| Crystal | Space group | Case | Theory | Remark | Result |
|---|---|---|---|---|---|
| NaGaBr4 | Pnma, no. 62 | selenium-on-bromine substitution (site 1 of 3), 1/16 substitution | hybrid DFT (HSE06) | - | computed maximum bandgap in the neighbourhood of the Fermi energy 2.094 eV; computed HOMO-LUMO energy gap ΔEHL 1.783 eV; total spin magnetic moment of the cell 1 μ_B; largest local spin magnetic moment μ_spin 0.554 μ_B |
| Cd6STe5 | C222 | Sb substituting for Te (site 1 of 3), 1 in 20 | hybrid DFT (HSE06) | doubtful: it includes the strain energy of another functional's geometry | substitution energy E_sub 1.95 eV |
| RbAuF6 | R-3 | neutral F vacancy, 24-atom cell | DFT (r2SCAN) | - | total spin magnetic moment of the cell 1 μ_B; largest local spin magnetic moment μ_spin 0.426 μ_B |
| Ti2TaMo2 | R-3m, no. 166 | (0001) face, 13.9 Å thin film | DFT (r2SCAN) | - | surface energy γ 2.48 J/m² |
| Pd5Ag | Cmmm, no. 65 | (010) face, 17.6 Å thin film | DFT (r2SCAN) | - | work function Φ 5.10 eV |
| Ti2TaBi | P4/mmm, no. 123 | (110) face, 4.9 Å thin film | DFT (r2SCAN) | - | nearest-neighbor distance averaged over all atoms 2.704 Å; distance between the top and bottom atomic planes of the slab 3.469 Å; shortest interatomic distance d_min 2.592 Å |
| Fe2Si | P4/mmm | (101) surface, 10.5 Å film | BEEF-vdW | doubtful: it includes the strain energy of another functional's geometry | surface energy γ 2.60 J/m² |
| ordered In0.25Al0.75P0.75Sb0.25 | R3m, no. 160 | neutral indium vacancy, 32-atom supercell, elemental reference states | DFT (PBEsol) | - | formation enthalpy 3.48 eV |
| Ti2Mo2C3 | R-3m, no. 166 | - | HSEsol | - | average DOS within approximately ±0.4 eV of the Fermi level 0.243 states/eV per atom |
| Ca2SnO4 | Pbam | Ge substituting for Sn, 1 in 8 | DFT (r2SCAN) | - | substitution energy E_sub 0.51 eV |
| Fe2Co5Ni | I4/mmm, no. 139 | neutral nickel vacancy, cell size N_atoms = 32 | DFT (r2SCAN) | - | total spin magnetic moment of the cell 60.63 μ_B; largest local spin magnetic moment μ_spin 2.934 μ_B |
| Co6Cu | C2/m, no. 12 | (001) face, 7.3 Å thin film | DFT (PBEsol) | - | magnetic moment 1.48 μB/atom |
| Ba8Au5Ag | I-4 | - | r2SCAN+SOC | - | average DOS within approximately ±0.4 eV of the Fermi level 0.764 states/eV per atom |
| W2Mo5 | I4/mmm, no. 139 | (001) face, 11.0 Å thin film | DFT (r2SCAN) | - | work function Φ 3.83 eV |
| ScIn2CrO6 | R3 | - | DFT (r2SCAN) | - | bulk modulus 189 GPa |
| ordered LaNiGe0.5Si0.5 | P-6m2, no. 187 | (11-20) face, 8.1 Å thin film | BEEF-vdW | - | work function Φ 3.77 eV |